transition-state theory on rev-vdW-DF2//r2SCAN+rVV10 (no better than guessing on published processes) run on bare Ru(0001) versus hydroxylated monoclinic ZrO2(-111), with 4.5 bridging OH per nm², initial uptake of (ethylcyclopentadienyl)(pyrrolyl)ruthenium with no inhibitor, precursor at 10 Pa (remark: this method missed its lab check on sticking probabilities; first steps on ideal surfaces, not a film's selectivity; this approach missed its lab check on selectivity; uptake on Ru(0001) may be too high; uptake on ZrO2 is rough) finished: log10 of the uptake rate ratio of Ru(0001) to ZrO2 at 250 °C = 6.4, log10 of the uptake rate ratio of Ru(0001) to ZrO2 at 350 °C = 6.1